{"compound": "K₂MoO₄", "space_group": "C2/m, No. 12", "method": "DFT-HSE06", "theoretical direct gap Eg^dir [eV]": 6.02, "theoretical energy gap including spin-orbit interaction [eV]": 5.87}
{"compound": "EuAg₇Cd₄InSn₃Te₁₂S₄", "space_group": "P1, No. 1", "method": "r2SCANh", "maximum local moment m_max [μB]": 6.85, "magnetisation μ0M [T]": 0.08}
{"compound": "Ba₆ZnSnO₂", "space_group": "Pmma, No. 51", "method": "DFT-r2SCAN", "magnetic moment [μ_B/atom]": 0.00}
{"compound": "TlScO₃", "space_group": "R3c, No. 161", "method": "DFT-r2SCAN", "ΔEf [eV per atom]": -2.27}
{"compound": "Li5Mg2Cd2ZnTe5Br5", "space_group": "Pmm2", "method": "evGW0 from r2SCAN", "minimum direct band gap (evGW0) [eV]": 3.20}
{"compound": "NbAgZn", "space_group": "Cmme, No. 67", "system": "(001) surface plane", "method": "DFT-r2SCAN", "surface energy [J/m2]": 1.08}
{"compound": "RhPt₃Sb₄", "space_group": "P3̄m1, No. 164", "system": "slab: large", "method": "RPBE", "remark": "+0.17 eV on another face", "RPBE adsorption energy of H relative to that of S [eV]": -0.09}
{"compound": "Zn₅InGaO₈", "space_group": "P2₁/m, No. 11", "method": "DFT-r2SCAN", "magnetic moment [μ_B/atom]": 0.00}
{"compound": "Ag₂Cd₂AlV₃O₁₂", "space_group": "Cc, No. 9", "method": "DFT-PBEsol", "magnetic moment [μ_B/atom]": 0.00}
{"compound": "WO3", "space_group": "P21/c", "system": "(102) surface", "method": "DFT-r2SCAN", "surface energy [J/m2]": 0.53}
{"compound": "BaCd18Zn17Se36", "space_group": "I-42m", "method": "HSEsol", "volume per atom [Å³ per atom]": 25.5}
{"compound": "Rb₂Cu₃O₄", "space_group": "I4/mmm, No. 139", "method": "r2SCAN+U+rVV10", "remark": "the magnetic order is undecided", "magnetic moment [μ_B/atom]": 0.06}